| crystal | space group | method | result |
|---|---|---|---|
| V2GeC | P63/mmc, No. 194 | r2SCAN meta-GGA | logarithmic mean energy of the phonons that couple in r2SCAN 31.8 meV; London penetration depth without defects in r2SCAN 58 nm; coherence length without defects in r2SCAN 160 nm; spread of the superconducting gap over the Fermi surface in r2SCAN 81 %; product of λ and the phonons' mean square energy in r2SCAN 942 meV² |
| Ca3Ni7B2 | R-3m | r2SCAN meta-GGA | logarithmic mean energy of the phonons that couple in r2SCAN 23.4 meV; product of λ and the phonons' mean square energy in r2SCAN 145 meV² |
| A15 Mo3Ge | Pm-3n, No. 223 | r2SCAN meta-GGA | logarithmic mean energy of the phonons that couple in r2SCAN 22.7 meV; London penetration depth without defects in r2SCAN 41 nm; coherence length without defects in r2SCAN 480 nm; spread of the superconducting gap over the Fermi surface in r2SCAN 37 %; product of λ and the phonons' mean square energy in r2SCAN 273 meV² |